[DFT-PBEsol] CdSnSSe (R3m): crystal density = 6.165 g/cc, average nearest-neighbour interatomic distance = 2.794 Å, a-axis lattice constant = 4.048 Å, c-axis lattice parameter = 19.49 Å, mean distance between the cadmium site and the 6 closest atoms = 2.782 Å
[DFT-PBE] Y2MnAlO6 (R-3): crystal density = 5.397 g/cc, average nearest-neighbour interatomic distance = 1.984 Å, a-axis lattice constant = 5.423 Å, c-axis lattice parameter = 12.89 Å, mean distance between the yttrium site and the 3 closest atoms = 2.232 Å
[DFT (LDA)] Ta2TiCN2 (Amm2): crystal density = 11.26 g/cc, average nearest-neighbour interatomic distance = 2.053 Å, a-axis lattice constant = 2.889 Å, b = 9.114 Å, c-axis lattice parameter = 5.038 Å, mean distance between the titanium site and the 3 closest atoms = 2.019 Å
[DFT-PBEsol] zinc-blende SiGe (F-43m): crystal density = 3.897 g/cc, average nearest-neighbour interatomic distance = 2.406 Å, a-axis lattice constant = 5.557 Å, shortest distance between silicon and a neighbouring atom = 2.406 Å
[DFT-PBE] Ag4In7Sb (R3m): crystal density = 7.333 g/cc, average nearest-neighbour interatomic distance = 2.907 Å, a-axis lattice constant = 4.768 Å, c-axis lattice parameter = 46.81 Å, mean distance between the silver site and the 8 closest atoms = 2.922 Å
[r2SCAN+rVV10] WPtSe4 (P2/m): crystal density = 8.820 g/cc, average nearest-neighbour interatomic distance = 2.527 Å, a-axis lattice constant = 5.688 Å, b = 3.545 Å, c-axis lattice parameter = 6.491 Å, ∠(a, c) of the conventional cell = 91.60 degrees
[DFT-r2SCAN] VPbS2 (P63/mmc): crystal density = 6.628 g/cc, average nearest-neighbour interatomic distance = 2.504 Å, a-axis lattice constant = 3.277 Å, c-axis lattice parameter = 17.36 Å, mean distance between the vanadium site and the 6 closest atoms = 2.365 Å
[DFT-PBE] Ga2SbAs (P3m1): crystal density = 5.193 g/cc, average nearest-neighbour interatomic distance = 2.547 Å, a-axis lattice constant = 4.222 Å, c-axis lattice parameter = 6.961 Å, mean distance between the antimony site and the 4 closest atoms = 2.647 Å
[DFT-r2SCAN] NaTaS3 (C2/m), under 2 GPa pressure: crystal density = 4.670 g/cc, average nearest-neighbour interatomic distance = 2.499 Å, shortest distance between tantalum and a neighbouring atom = 2.434 Å
[DFT-PBEsol] TaSi6C7 (R3m): crystal density = 4.728 g/cc, average nearest-neighbour interatomic distance = 1.905 Å, a-axis lattice constant = 3.112 Å, c-axis lattice parameter = 54.46 Å, mean distance between the tantalum site and the 4 closest atoms = 2.062 Å
[DFT-PBE] CdSnSTe (R3m): crystal density = 6.053 g/cc, average nearest-neighbour interatomic distance = 2.907 Å, a-axis lattice constant = 4.238 Å, c-axis lattice parameter = 20.68 Å, mean distance between the cadmium site and the 6 closest atoms = 2.944 Å
[DFT-PBE] AuAgGa2 (Fm-3m): crystal density = 10.17 g/cc, average nearest-neighbour interatomic distance = 2.867 Å, a-axis lattice constant = 6.621 Å, mean distance between the silver site and the 8 closest atoms = 2.867 Å
[DFT-PBE] Zr3N2O3 (Cmcm), under 6 GPa pressure: crystal density = 5.171 g/cc, average nearest-neighbour interatomic distance = 2.090 Å, mean distance between the zirconium site and the 6 closest atoms = 2.142 Å
[DFT-r2SCAN] SiO2 (Fd-3m), [001] axis strained uniaxially by +1.2%: crystal density = 1.963 g/cc, average nearest-neighbour interatomic distance = 1.604 Å, minimum first-shell distance around Si = 1.604 Å, longest Si bond length in the first coordination shell = 1.604 Å, mean transverse normal strain = -0.486 %; vs experimental value: unstrained SiO2 (β-cristobalite (high cristobalite), Fd-3m): density = 2.21 g/cm³ (high-temperature phase, temperature not clearly stated)
[DFT-PBEsol] BeHg3S3Te (Pmm2): crystal density = 8.476 g/cc, average nearest-neighbour interatomic distance = 2.563 Å, a-axis lattice constant = 3.616 Å, b = 5.615 Å, c-axis lattice parameter = 8.052 Å, mean distance between the beryllium site and the 6 closest atoms = 2.588 Å
[DFT (LDA)] In3Al3NSb5 (P3m1): crystal density = 5.179 g/cc, average nearest-neighbour interatomic distance = 2.559 Å, a-axis lattice constant = 4.274 Å, c-axis lattice parameter = 21.24 Å, mean distance between the nitrogen site and the 4 closest atoms = 2.398 Å
[DFT-r2SCAN] CaMg2Pb (P4/mmm): crystal density = 4.418 g/cc, average nearest-neighbour interatomic distance = 3.171 Å, a-axis lattice constant = 4.079 Å, c-axis lattice parameter = 6.684 Å, mean distance between the calcium site and the 14 closest atoms = 3.592 Å
[DFT-PBEsol] Cu3Sb2 (Pn-3m): crystal density = 7.037 g/cc, average nearest-neighbour interatomic distance = 2.553 Å, a-axis lattice constant = 5.895 Å, mean distance between the copper site and the 4 closest atoms = 2.553 Å
[DFT-PBEsol] Cu4BN2Cl (P4/mmm): crystal density = 5.775 g/cc, average nearest-neighbour interatomic distance = 1.863 Å, a-axis lattice constant = 3.923 Å, c-axis lattice parameter = 6.136 Å, mean distance between the copper site and the 2 closest atoms = 2.010 Å
[PBE+D3(BJ)] Pt3Se4Te2 (P-3m1), ordered, space group P-3m1, 67% unlike pairs: crystal density = 10.09 g/cc, average nearest-neighbour interatomic distance = 2.582 Å, a-axis lattice constant = 3.876 Å, c-axis lattice parameter = 14.62 Å
[DFT-PBEsol] Ga3P2Sb (P3m1): crystal density = 4.771 g/cc, average nearest-neighbour interatomic distance = 2.396 Å, a-axis lattice constant = 4.005 Å, c-axis lattice parameter = 9.844 Å, mean distance between the phosphorus site and the 4 closest atoms = 2.403 Å
[DFT-PBE] SnAl4 (R-3m): crystal density = 3.904 g/cc, average nearest-neighbour interatomic distance = 2.864 Å, a-axis lattice constant = 3.069 Å, c-axis lattice parameter = 35.45 Å, mean distance between the tin site and the 12 closest atoms = 3.120 Å
[DFT-PBEsol] Sn2ZrTiO6 (Pmm2): crystal density = 5.802 g/cc, average nearest-neighbour interatomic distance = 1.998 Å, a-axis lattice constant = 3.944 Å, b = 7.821 Å, c-axis lattice parameter = 4.384 Å, mean distance between the tin site and the 8 closest atoms = 2.625 Å
[DFT-PBE] MgCuZn2O4 (P-42m): crystal density = 4.795 g/cc, average nearest-neighbour interatomic distance = 1.987 Å, a-axis lattice constant = 4.635 Å, c-axis lattice parameter = 4.556 Å, mean distance between the copper site and the 4 closest atoms = 2.014 Å